Simulation summary

According to r²SCAN, LaPd4In2Sn (R-3m) has a modulus of the indium nuclear quadrupole coupling e²Qq/h of 189 MHz, a highest ν_NQR(In) of 31.5 MHz, a Vzz(Sn) of 4.47 ×10²¹ V/m² and an asymmetry parameter of the electric field gradient at Sn of 0.00.